First-principles data

ordered Si0.5Ge0.5O2 (space group Cmmm), under uniaxial strain of +3% in the [001] direction | PBE | mean atomic volume 9.0 Å³ per atom
Mg3Cu5O8 (space group Pm) | SevenNet-0 (machine-learned potential) | heat of formation -1.26 eV atom⁻¹
Ta2S5 (space group Pmmn) | RPBE (remark: doubtful: it includes the strain energy of another functional's geometry) | E − E(Pmm2) -184.2 meV per atom
NaLi2F3 (space group I4/mmm), -1% uniaxial strain along [001] | PBE (remark: doubtful) | hole eff. mass (directional harmonic avg.) 2.342 mₑ
ordered Ge0.375Si0.625 (space group Cm) | PBEsol | hole eff. mass (directional harmonic avg.) 0.167 mₑ
Janus PtSSe (space group P3m1), +2.4% biaxial strain in the (0001) plane | LDA (remark: doubtful) | density of states within about 0.2 eV of the Fermi energy 0.185 states/eV per atom
ZnTiWO6 (space group Cm), +2% uniaxial strain along [100] | LDA | ΔE vs. the undeformed cell 2.121 meV per atom | σ (uniaxial, tension positive) 3.106 GPa
CoPtCu4 (space group R-3m) | r2SCAN (remark: doubtful: it includes the strain energy of another functional's geometry) | heat of formation 0.43 eV atom⁻¹